Li (P63/mmc): calculated and measured properties

Density. Calculations give 0.629 g/cm³ with PBE+D3(BJ). Experiment gives 0.544 g/cm³ (hcp, 78 K, X-ray diffraction).